{"compound": "L12 Ru3Nb", "system": "neutral ruthenium-on-niobium antisite defect, 32-atom cell", "method": "PBE", "N(E) within ~0.4 eV of EF [states/eV per atom]": 1.085}
{"compound": "ScZrRu3Ni3", "space_group": "P-4m2", "method": "RPBE", "N(E) within ~0.4 eV of EF [states/eV per atom]": 1.034}
{"compound": "hexagonal Laves phase Mg2Ca", "system": "neutral calcium-on-magnesium antisite defect (12-fold site), 36-atom cell", "method": "r2SCAN", "N(E) within ~0.4 eV of EF [states/eV per atom]": 0.624}
{"compound": "In2CuS4", "space_group": "I4_1/amd, no. 141", "system": "manganese replacing indium, 1 in 8", "method": "PBEsol", "remark": "doubtful", "N(E) within ~0.4 eV of EF [states/eV per atom]": 0.437, "spin polarisation near the Fermi level [%]": 6.15}
{"compound": "Cd3SSe2", "space_group": "P-3m1, no. 164", "system": "arsenic replacing sulfur, 1 in 4", "method": "LDA", "remark": "doubtful", "N(E) within ~0.4 eV of EF [states/eV per atom]": 0.274}
{"compound": "VTiO4", "space_group": "Cmmm, no. 65", "system": "neutral oxygen vacancy (next to 2 Ti and 1 V), 24-atom cell", "method": "PBEsol", "remark": "doubtful: the average over energy may be far from the value at the Fermi level itself, and can even change the other way", "N(E) within ~0.4 eV of EF [states/eV per atom]": 0.482, "spin polarisation near the Fermi level [%]": 79.79}
{"compound": "L10 PtPd", "space_group": "P4/mmm", "system": "neutral Pt vacancy, under -0.75% of biaxial strain in the (001) plane, 32-atom cell", "method": "PBE", "remark": "doubtful", "N(E) within ~0.4 eV of EF [states/eV per atom]": 1.566}
{"compound": "NbPSe", "space_group": "C2/m, no. 12", "method": "r2SCAN", "N(E) within ~0.4 eV of EF [states/eV per atom]": 0.438}
{"compound": "Pt4Te5S3", "space_group": "P3m1, no. 156", "method": "LDA", "N(E) within ~0.4 eV of EF [states/eV per atom]": 0.345}
{"compound": "CdZnCu2Ag2", "space_group": "Imm2, no. 44", "method": "WC", "N(E) within ~0.4 eV of EF [states/eV per atom]": 0.343}
{"compound": "SnTa3S6", "space_group": "P6_3/mcm, no. 193", "method": "PBE", "N(E) within ~0.4 eV of EF [states/eV per atom]": 0.256}
{"compound": "Sn2Cu5Ag", "space_group": "Amm2, no. 38", "method": "PBEsol", "N(E) within ~0.4 eV of EF [states/eV per atom]": 0.260}
{"compound": "VTiSi2", "space_group": "Pmmm, no. 47", "method": "LDA", "N(E) within ~0.4 eV of EF [states/eV per atom]": 0.681}
{"compound": "PbTaS2", "space_group": "P6_3/mmc, no. 194", "method": "LDA", "N(E) within ~0.4 eV of EF [states/eV per atom]": 0.288}
{"compound": "Ti3HfN4", "space_group": "P4/mmm, no. 123", "method": "PBEsol", "N(E) within ~0.4 eV of EF [states/eV per atom]": 0.403}
{"compound": "W2Ta4CN5", "space_group": "Pm, no. 6", "method": "WC", "N(E) within ~0.4 eV of EF [states/eV per atom]": 0.327}
{"compound": "C15 YIr2", "space_group": "Fd-3m", "system": "Zr substituting for Y, 25% Zr", "method": "PBEsol", "remark": "doubtful: the average over energy may be far from the value at the Fermi level itself, and can even change the other way", "N(E) within ~0.4 eV of EF [states/eV per atom]": 0.734}
{"compound": "NbTa3Hf2C6", "space_group": "Pm, no. 6", "method": "optB88-vdW", "N(E) within ~0.4 eV of EF [states/eV per atom]": 0.288}
{"compound": "Nb2TaTiC4", "space_group": "P4mm, no. 99", "system": "tungsten replacing niobium (site 2 of 2), 1 in 8", "method": "r²SCAN+SOC", "N(E) within ~0.4 eV of EF [states/eV per atom]": 0.326}
{"compound": "Sn2S3Te", "space_group": "P3m1, no. 156", "system": "bismuth replacing tellurium, 1 in 4", "method": "revPBE+D3(BJ)", "N(E) within ~0.4 eV of EF [states/eV per atom]": 0.287}
{"compound": "Sn2TiSe6", "space_group": "R-3, no. 148", "method": "PBE", "N(E) within ~0.4 eV of EF [states/eV per atom]": 0.461}
{"compound": "NbPBr", "space_group": "P-6m2, no. 187", "system": "neutral niobium vacancy (next to 6 Br), under -0.75% of biaxial strain in the (0001) plane, 24-atom cell", "method": "LDA", "N(E) within ~0.4 eV of EF [states/eV per atom]": 0.616}
{"compound": "NbVO4", "space_group": "I4_1md, no. 109", "system": "neutral niobium-on-vanadium antisite defect, 36-atom cell", "method": "PBEsol", "N(E) within ~0.4 eV of EF [states/eV per atom]": 0.437, "spin polarisation near the Fermi level [%]": 46.65, "total magnetic moment per cell [Bohr magnetons]": 11.29, "maximum site-projected spin moment [Bohr magnetons]": 1.366}
{"compound": "WNbCN", "space_group": "Pmma, no. 51", "method": "rSCAN", "N(E) within ~0.4 eV of EF [states/eV per atom]": 0.217}